Simulation summary

| formula | symmetry | case | functional | remark | result |
|---|---|---|---|---|---|
| bare WC(0001), ending in W | - | reaction SiMe3(NMe2) → C5H14NSi* + H* (by C-H scission; SiMe3(NMe2) = (dimethylamino)trimethylsilane), 0.88 nm² supercell, gas pressure 10 Pa | transition-state theory on optB88-vdW//r²SCAN+rVV10 | r2SCAN+rVV10 missed its lab check on sticking probabilities; a lower, reacted state exists | base-10 logarithm of the per-site net rate in s⁻¹ at 150 °C, assuming no competing reactions 4.4; base-10 logarithm of the per-site net rate in s⁻¹ at 250 °C, assuming no competing reactions 4.3; base-10 logarithm of the per-site net rate in s⁻¹ at 350 °C, assuming no competing reactions 3.7; base-10 logarithm of the per-site net rate in s⁻¹ at 450 °C, assuming no competing reactions 2.9 |
| O-vacancy defect near the interface of an amorphous Al2O3 film on amorphous InGa3Zn2O8 | - | 1.3 Å into the amorphous Al2O3 from interface 2, total charge 0, reaction: the O vacancy + H2 → 2 H on its cations | DFT-r2SCAN | one path at one site in one model; not checked against measurements | E_TS − E_IS 0.20 eV; energy of the transition state relative to the final state 1.59 eV; ΔE_rxn -1.39 eV |
| wurtzite AlN | P63mc | Ga on Al's site, charge 0, atom: Al with 4 N at 1.88 to 1.90 Å, 3.1 Å from the defect | DFT-r2SCAN | - | net Bader charge on Al in the ground state 2.41 e; Δq_Bader(Al) relative to the pristine bulk 0.00 e |
| S7Y5 | C2/m, monoclinic | r²SCAN geometry, b < c < a setting | DFT-r2SCAN | - | ρλ product (constant mean free path, from the direction-averaged conductivity) 64.1 ×10⁻¹⁶ Ω m² |
| niobium–bismuth neutral-atom pair in isolation | - | lowest-lying state found, classical elastic scattering, repulsive part of the interaction, vs. relative kinetic energy | scalar-relativistic ωB97M-V | not checked against measurements | σ_m at 100 eV 5.90 Å²; σ_m at 300 eV 3.73 Å²; σ_m at 1000 eV 2.11 Å²; σ_m at 3000 eV 1.17 Å² |
| osmium–lead neutral-atom pair in isolation | - | lowest electronic state found, relative to the separated-atom limit | scalar-relativistic MP2 | not checked against measurements; lacks spin-orbit coupling, which matters here | V(r = 1.2 Å) 151.4 eV; V(r = 1.3 Å) 98.10 eV; V(r = 1.4 Å) 63.30 eV; V(r = 1.5 Å) 40.54 eV; V(r = 1.6 Å) 25.62 eV; V(r = 1.8 Å) 9.647 eV |
| vacant O site with 2 of the surrounding O atoms replaced by 2 N near the SiO2/InGaZnO4 interface (both amorphous, model 2) | - | in the amorphous InGaZnO4, 1.2 Å away from interface 1 | DFT-r2SCAN | one site in one model; one charge is only metastable; the glass itself may hold the carrier; includes a wider rearrangement of the stack; the same calculation in HSE06 missed its lab check | ε(+3/+1) − E_VBM, a-InGaZnO4 -0.27 eV; ε(+2/+1) − E_VBM, a-InGaZnO4 -0.87 eV |
| amorphous InGaZnO4 of low density (5.24 g/cm³) | - | In atom (neighbours O at 2.07, 2.11, 2.15, 2.16 and 2.21 Å; nearest metal Ga at 2.98 Å; 7.3 Å from the defect) at an O vacancy holding two H (charge +1; as one H on metal and a hydroxyl; the missing O was bonded to 1 In, 1 Ga and 1 Zn; nearest metals Ga at 1.7 Å, Zn at 2.0 Å, Zn at 2.9 Å, In at 3.0 Å and In at 3.6 Å) | HSE06 on r²SCAN geometries | a learned potential made the glass | local s spin magnetization inside the PAW sphere 0.003 electrons; p-projected spin density integrated over the atomic PAW sphere 0.000 electrons; l = 2 spin population in the atom's PAW augmentation sphere 0.000 electrons |
| isolated Si adatom on TiN(111) with O adsorbed at full coverage on the would-be N sites of the next layer | - | - | r²SCAN+rVV10 | an idealized termination | shortest adatom–O bond length at the saddle point of the hop with the lowest activation energy 1.76 angstrom; vertical distance above the clean surface's outermost atom at the saddle of the minimum-barrier hop 1.33 angstrom; atoms-in-molecules (AIM) charge at the saddle point of the minimum-barrier hop 1.68 e; adatom spin moment magnitude (Hirshfeld) at the lowest-barrier hopping saddle point 0.00 μ_B |
| quartz (O2Si) | P3221, trigonal | sodium interstitial, charge 0, spin 1/2, about C1 symmetry, nucleus: O with 2 Si at 1.60 to 1.72 Å and 1 Na at 2.18 Å, 1.72 Å from the atom with the most spin | DFT-HSE06 | this charge is never the stable one | ¹⁷O isotropic hyperfine coupling constant -30.8 MHz; b(¹⁷O) in A∥ = a + 2b -2.51 MHz; ¹⁷O quadrupole coupling constant -5.81 MHz; η_EFG 0.29; Voronoi atomic spin population ρ 0.022 electrons; integrated s spin density inside the atomic PAW sphere 0.003 electrons |
| gaseous SiH2(NiPr2) | - | name: (diisopropylamido)dihydridosilicon | CCSD(T)//ωB97X-D3(BJ) | not checked against measurements | IE_v 6.64 eV; ionization energy (adiabatic) 5.96 eV; vertical EA 0.35 eV; adiabatic electron affinity 1.13 eV; negative-ion vertical detachment energy 1.88 eV |
| β-Si3N4(0001) with 6.0 OH and 6.0 NH per nm² | - | reaction O-H* + HfCl4 → O-HfCl3* + HCl at a full inhibitor layer of bis(dimethylamino)dimethylsilane (bound by SiMe2(NMe2)2 + H* → SiC4H12N* + C2H7N; 2.0 per nm²), less one molecule per cell,, 1.50 nm² cell, gas at 10 Pa | transition-state theory on optB88-vdW//r²SCAN+rVV10 | not checked against measurements; from a constrained structure, not a true saddle; the slab has a lower form; with estimated vibrations | base-10 logarithm of the per-site net rate in s⁻¹ at 150 °C, assuming no competing reactions -4.1; base-10 logarithm of the per-site net rate in s⁻¹ at 250 °C, assuming no competing reactions -0.9; base-10 logarithm of the per-site net rate in s⁻¹ at 350 °C, assuming no competing reactions 1.1 |